Calculated properties

A surface Hf atom (bonded to 5 O and N, and to F of the adsorbate; 1.2 Å below the adsorbate-free surface's top heavy atom; one of 2 alike) beside reacted MoF6 (split into F5Mo (on O) and F (on Hf)) on amino-functionalized (001) facet of monoclinic-phase HfO2, carrying 3.8 NH2 bridges and 3.8 OH bridges per nm² (surface coverage 0.95 nm⁻²) was studied in HSE06 ΔSCF on r2SCAN+rVV10 geometries (remark: its lab check passed, but had no case like this; the surface is metastable, as it has a lower form; its calibration, in a metal, may not carry over; other products may be lower; less sure for a transition metal in a compound), where its core-level Hf 4f7/2 binding energy (from the vacuum level of the adsorbate-free surface, calibrated to one measured line) equals 20.65 eV.